First-principles data

| Formula | Symmetry | Case | Method | Remark | Magnetic moment per atom [μ_B/atom] |
|---|---|---|---|---|---|
| tetragonal Ni8Zn | I4/mmm | - | HISS | doubtful: the cell isn't fully relaxed | 0.86 |
| VTaO4 | P2/c | - | HISS | - | 0.33 |
| Cr2ZrS4 | C2/m | spins alternating (001) planes | HSE | - | 0.00 |
| orthorhombic PtCo4Ni3 | Pmm2 | -2% (010) biaxial strain | HISS | doubtful: the cells may be in different spin or electronic states, so their differences needn't come from the stated change | 1.32 |
| tetragonal FePdAs | P4/nmm | keeping the FePdP lattice | revTPSS | - | 0.33 |
| tetragonal TiMoPt4Ag2 | P-4m2 | - | LDA | - | 0.34 |
| cubic Pt7Ni | Fm-3m | -2% uniaxial strain parallel to [111] | mBEEF | - | 0.28 |
| tetragonal Tl2MnF4 | I4/mmm | keeping the Cs2MnF4 lattice | rSCAN | - | 0.71 |